When RbCd4P2As (R-3m) (+1.5% biaxial strain in the (0001) plane) is calculated with r2SCAN, the lowest zone-center optical phonon frequency (negative if imaginary) is 35.66 cm-1.
When Pd7In (No. 139) is calculated with PET-MAD-S 1.6 (machine-learned potential), the lowest zone-center optical phonon frequency (negative if imaginary) is 91.83 cm-1.
When β-ZnMoO4 is calculated with LDA, the lowest zone-center optical phonon frequency (negative if imaginary) is 108.8 cm-1.
When BeMg3SeTeS2 (Cm) is calculated with r2SCAN, the lowest zone-center optical phonon frequency (negative if imaginary) is 65.41 cm-1, the mean high-frequency relative permittivity is 4.578 and the direction-averaged n(0) is 2.139.
When CaCdOTe (No. 186) is calculated with SG4, the lowest zone-center optical phonon frequency (negative if imaginary) is 39.18 cm-1.
When BaAuIn2Si (No. 107) is calculated with PBEsol, the lowest zone-center optical phonon frequency (negative if imaginary) is 70.33 cm-1, the ab-plane electron-phonon resistivity at room temperature is 18.25 μΩ cm, the e-ph resistivity at room temperature (I ∥ c) is 53.63 μΩ cm, the λe-ph is 0.381 and the conduction-electron mean free path at room temperature is 9.357 nm.
We ran Stillinger-Weber (force field) on ordered Cd0.4Hg0.6S (No. 160) and found that its lowest zone-center optical phonon frequency (negative if imaginary) is 36.55 cm-1.
We ran PBEsol on Al4CN2O (No. 121) and found that its lowest zone-center optical phonon frequency (negative if imaginary) is 298.7 cm-1, its mean high-frequency relative permittivity is 5.116, its direction-averaged n(0) is 2.262 and its ne − no is -0.015.